Computed values

rhombohedral Ac6PuO12 (R-3) by r2SCAN -> shear modulus of elasticity 43 GPa, modulus of elasticity in tension 116 GPa
LaSiBO5 (P31) by r2SCAN -> shear modulus of elasticity 68 GPa, modulus of elasticity in tension 178 GPa
monoclinic Hf2Zr2Co2In5 (P2/m) by r2SCAN -> shear modulus of elasticity 63 GPa, modulus of elasticity in tension 156 GPa
rhombohedral BaZr(BO3)2 (barium zirconium borate) (R-3) by r2SCAN -> shear modulus of elasticity 41 GPa, modulus of elasticity in tension 108 GPa
monoclinic In31TcTe16Se32 (Cm) by r²SCAN+rVV10 -> shear modulus of elasticity 11 GPa, modulus of elasticity in tension 27 GPa
tetragonal KBa7W8O32 (I-4) by r2SCAN -> shear modulus of elasticity 22 GPa, modulus of elasticity in tension 59 GPa
cubic ZnBe3Te4 (P-43m) by r2SCAN -> shear modulus of elasticity 37 GPa, modulus of elasticity in tension 90 GPa
tetragonal Co4Al3Si (P4/mmm) by r2SCAN -> shear modulus of elasticity 123 GPa, modulus of elasticity in tension 308 GPa
orthorhombic Y2Ir3Si5 (Ibam) by LDA -> shear modulus of elasticity 71 GPa, modulus of elasticity in tension 189 GPa
orthorhombic TlHgAsS3 (Cmce) by r²SCAN+rVV10 -> shear modulus of elasticity 12 GPa, modulus of elasticity in tension 31 GPa
Tl4PbSe3 (I4/mcm) by r²SCAN+rVV10 -> shear modulus of elasticity 18 GPa, modulus of elasticity in tension 48 GPa
Bi2TeSe2 (R3m) by r²SCAN+rVV10 -> shear modulus of elasticity 20 GPa, modulus of elasticity in tension 49 GPa
trigonal Sc3Sb2Se (P-3m1) by r²SCAN+rVV10 -> shear modulus of elasticity 48 GPa, modulus of elasticity in tension 118 GPa
YNiGe (Pnma) by r2SCAN -> shear modulus of elasticity 64 GPa, modulus of elasticity in tension 161 GPa
orthorhombic Cu2SnTe3 (Imm2) by r2SCAN -> shear modulus of elasticity 23 GPa, modulus of elasticity in tension 60 GPa
hexagonal Ca2OsAl3 (P6_3/mmc) by r2SCAN -> shear modulus of elasticity 56 GPa, modulus of elasticity in tension 136 GPa